Calculated properties

amorphous In-Ga-Zn oxide (In:Ga:Zn = 10:1:1), In atom (with a share of the trapped electrons; neighbours O at 2.17, 2.17, 2.21 and 2.22 Å; nearest metal In at 2.96 Å; 1.8 Å from the defect) at an O vacancy holding one H (charge -1; as H on metal; the missing O was bonded to 3 In; nearest metals In at 1.8 Å, In at 2.2 Å, In at 2.2 Å, In at 2.9 Å and In at 3.6 Å) by LAK on r2SCAN geometries (remark: such values missed their lab check, which had only other elements; a learned potential made the glass; it may ionize in a larger cell; metals trap two of the electrons, and in HSE06 such forms are almost never as stable as charge +1) -> indium-115 quadrupolar coupling C_Q 258 MHz, quadrupolar asymmetry parameter ηQ 0.72
disilicon dinitride oxide (Si2N2O) (space group #36), C–B defect pair (C_N–B_Si), ground-state configuration in each charge state by HSE06 (remark: not checked against measurements) -> trap level Et − Ev (0/−) 1.51 eV, shift per unit pressure of the (0/-1) defect level measured from the valence band edge, ET − EV 50 meV/GPa, pressure coefficient of the depth of the (0/-1) charge transition level below the conduction band edge 8 meV/GPa
hydroxylated m-ZrO2(001) with 7.5 bridging OH/nm², band of the antisymmetric Si-C stretch of CH3 bonded to Si (mixed with the rock of CH3 bonded to Si; one mode per cell) at the reacting site after the step O-H* + SiMe3(NMe2) → O-SiMe3* + HNMe2, simulation cell of 1.1 nm² by PBEsol (remark: not checked against measurements; the product may have lower forms; rough, from few k-points) -> in-plane infrared intensity Ix + Iy per cell 26 km/mol
amorphous InGaZnO4 with a low mass density of 4.75 g cm⁻³, O atom (neighbours Ga at 1.87 Å (which has 4 O), In at 2.07 Å (5 O), In at 2.24 Å (6 O); 1.81 Å from the defect) at an O vacancy (charge +2; the missing O was bonded to 2 In and 1 Ga; nearest metals Ga at 2.1 Å, In at 2.3 Å, In at 3.2 Å, In at 3.2 Å and Zn at 4.0 Å) by HSE06 on r2SCAN geometries (remark: such values missed their lab check; a learned potential made the glass; includes a lasting rearrangement of the glass) -> ¹⁷O QCC (C_Q) 6.29 MHz, quadrupolar asymmetry parameter ηQ 0.38
GaAlSb2 (space group P-4m2), Na on Ga's site, an ordered alloy by HSE06 (remark: a further charge may be stable) -> upper limit of the stable charge-state range 0.00 e, lowest stable net charge -2 e
wurtzite ZnO with Na on 16.7% of the cation sites and Y on 16.7% of the cation sites, stress-free, one quasi-random Zn32Na8Y8O48 cell by r2SCAN+rVV10 (remark: not checked against measurements) -> ε11^S (static, ⊥ c) 11.47, εzz (static, z ∥ c) at constant strain 12.73
alpha-Al2O3 (space group R-3c), Os on Al's site, charge +2, spin 3/2, about C3 symmetry, nucleus: O with 3 Al at 1.92 to 2.11 Å and 1 Os at 1.96 Å, 1.96 Å from the atom with the most spin, mean of 3 alike by DD-PBE0 on HSE06 geometries -> ¹⁷O isotropic hyperfine coupling constant -2.25 MHz, anisotropic part b of the ¹⁷O hyperfine interaction (A∥ = a_iso + 2b) 2.86 MHz, net spin within the atom's Voronoi cell 0.087 electrons
reaction Si2H6* → SiH3SiH2* + H* on Si-terminated IrSi(011) (axes b < a < c) precovered with 4.4 PF3 per nm², A = 1.57 nm² by r2SCAN+rVV10//rev-vdW-DF2 (remark: the same calculation in rev-vdW-DF2 missed its lab check on clean surfaces' barriers; the saddle has no imaginary mode on a rigid slab; any barrier to entering the layer is left out) -> transition-state energy referenced to the vapor-phase reactant -0.31 eV
2H-WS2:Se (P63/mmc, 6.25% S-site substitution, [Se] = 2.3×10²¹ cm⁻³), bulk layered host at its undoped r2SCAN+rVV10 lattice constants, regularly spaced neutral dopants, without spin-orbit effects by r2SCAN on r2SCAN+rVV10 geometries (remark: not checked against measurements) -> ΔEV on doping (host-core aligned) 0.001 eV, unfolded weight at the valence band edge Ev 100 %, fraction of the valence band edge state on selenium 1.5 %, doping-induced conduction band edge shift (aligned at the host cores) -0.025 eV, Bloch spectral weight of the CB edge 99 %, Se-projected weight of the conduction-band edge 3.5 %
the reaction Al(CH3)2Cl* → Al(CH3)2* + Cl* on Al-terminated γ-TiAl(110) precovered with 3.7 CH3CH(CH3)O per nm², 1.37 nm² cell by harmonic transition-state theory on RPBE//rev-vdW-DF2 (remark: an adsorbed state may be short-lived; the layer rearranges into a higher form than its reference, and a lower one may exist; the search may have missed a lower arrangement of the layer; no saddle, as the path falls straight to the products; may be too fast, as any rise to the separated fragments isn't counted; the reactant is unbound in this method, so this means little) -> log10 of the forward rate constant in s⁻¹ at 200 °C -2.6, log10 of the forward rate constant in s⁻¹ at 300 °C -0.5, log10 of the forward rate constant in s⁻¹ at 400 °C 0.9
MoO2Cl adsorbate on Si-terminated Mo3Si(110) bearing 11.8 O atoms nm⁻², A = 1.35 nm² by rev-vdW-DF2 (remark: this method missed its lab check on clean surfaces; the surface itself rearranges; the layer rearranges into a higher form than its reference, and a lower one may exist; the layer has a lower arrangement that the search missed; the clean surface was searched harder than the layer) -> change in adsorbate binding energy from the clean surface (positive = weakened, negative = strengthened) 0.52 eV
a-Si3N4 with F and NH (rearranged structure), one impact of a neutral 25 eV Cl atom, straight down the normal, aimed 1.77 Å off the H atom sitting 0.7 Å above the top and 1.30 Å off the N atom at the top, slab at 0 K, depth measured downward from the host's highest atom, negative above by r2SCAN molecular dynamics (remark: one trajectory, not a mean; a learned potential made the glass) -> projectile kinetic energy Ek at time 0.8 fs 25.21 eV, projectile kinetic energy Ek at time 6.1 fs 25.38 eV, projectile kinetic energy Ek at time 11.5 fs 25.24 eV, projectile kinetic energy Ek at time 16.9 fs 22.88 eV, projectile kinetic energy Ek at time 23.4 fs 17.02 eV, projectile kinetic energy Ek at time 31.1 fs 6.80 eV